According to optB88-vdW, Zn₂Pd₃AgCa₄ (No. 5) (remark: doubtful: it includes the strain energy of another functional's geometry) has a ΔH_mix relative to Ca₂Pd₂Zn (Immm) and Ca₂Ag₂Zn (Immm) of 2.75 meV per atom.